Calculations on an O atom (bonded to 2 In and 2 Zn; 3.42 Å from the defect) at an O vacancy holding one H (charge -1; as H on metal; the missing O was bonded to 2 In and 1 Ga; nearest metals In at 1.9 Å, Ga at 1.9 Å, In at 2.1 Å, Zn at 3.9 Å and Zn at 3.9 Å) in amorphous InGaZnO4 of low density (5.53 g/cm³) with HSE06 on r²SCAN geometries (remark: such values missed their lab check; a learned potential made the glass; metals trap two of the electrons, and in HSE06 such forms are almost never as stable as charge +1) yield a ¹⁷O NMR quadrupolar coupling parameter C_Q of 2.88 MHz.